{"formula": "AgBC4N4", "sg": "P-43m", "case": "+0.75% uniaxial strain along [111]", "xc": "GGA-PBEsol", "frequency of the lowest Γ-point optical mode (negative values denote imaginary frequencies) [1/cm]": 54.90, "one-third of the trace of the high-frequency dielectric tensor": 2.629, "static refractive index n(0) averaged over directions": 1.621, "birefringence (ne − no)": 0.006}
{"formula": "FeCr2S4", "sg": "C2/m", "case": "-1.6% biaxial strain parallel to (001)", "xc": "PBEsol+DMFT", "calculated E_gap [eV]": 0.00}
{"formula": "BaCaNi", "sg": "P21/m", "xc": "GGA-PBEsol", "frequency of the lowest Γ-point optical mode (negative values denote imaginary frequencies) [1/cm]": 50.69}
{"formula": "TiNb2Si2", "sg": "P4/mbm", "xc": "WC", "DOS within ~0.2 eV of EF [states/eV per atom]": 0.289}
{"formula": "Mg2BeHgTe4", "sg": "P-42m", "xc": "LDA", "remark": "doubtful: it includes the strain energy of another functional's geometry", "heat of formation [eV atom⁻¹]": -0.50}
{"formula": "ScIrCoAl", "sg": "F-43m", "xc": "PET-OMat-S (machine-learned potential)", "bulk modulus B0 [GPa]": 170}
{"formula": "MnCoNiSn", "sg": "F-43m", "case": "fixed MnCoNiAl cell", "xc": "HISS", "calculated E_gap [eV]": 0.00}
{"formula": "hexagonal ZrO", "xc": "HSE03", "remark": "without LO-TO splitting", "ω_max(Γ) [1/cm]": 534}
{"formula": "CaBi2ZrO6", "sg": "R3", "case": "at 6 gigapascals", "xc": "GGA-PBEsol", "remark": "without LO-TO splitting", "ω_max(Γ) [1/cm]": 660}
{"formula": "RbPtH2", "sg": "Cmcm", "xc": "OFR2", "remark": "doubtful: the k-mesh, or the interpolation on it, may be too coarse", "DOS within ~0.2 eV of EF [states/eV per atom]": 0.129}
{"formula": "La3Tl3S3TeSe2", "sg": "Cm", "xc": "PET-OMat-S (machine-learned potential)", "bulk modulus B0 [GPa]": 31}
{"formula": "ScAuAg2", "sg": "I4/mmm", "xc": "PET-OMat-S (machine-learned potential)", "second-order elastic constant C44 [GPa]": 51.76, "νH": 0.342, "longitudinal wave velocity of the polycrystalline aggregate [km s⁻¹]": 3.629, "transverse acoustic velocity vT in polycrystalline form [km s⁻¹]": 1.777, "elastic Debye temperature θD [K]": 225.3}
{"formula": "GaAlNP", "sg": "R3m", "xc": "r²SCAN", "lattice constant a [angstrom]": 3.490, "c-axis lattice parameter [angstrom]": 34.85, "density [g cm⁻³]": 3.840, "average nearest-neighbor distance ⟨dNN⟩ [angstrom]": 2.048}
{"formula": "Fr2Na3Br2Cl3", "sg": "Cm", "xc": "GGA-PBEsol", "atomic volume [A^3/atom]": 32.2}
{"formula": "Mg3N2", "sg": "P63/mmc", "case": "+3% biaxial strain in the (0001) plane, other dimensions held", "xc": "revPBE0", "calculated E_gap [eV]": 2.94, "measured": "unstrained Mg3N2 (anti-bixbyite, Ia-3): band gap 2.8 eV"}
{"formula": "MoW2N6", "sg": "C222", "xc": "r²SCAN+D3(BJ)", "remark": "doubtful", "one-third of the trace of the high-frequency dielectric tensor": 10.16, "static refractive index n(0) averaged over directions": 3.188}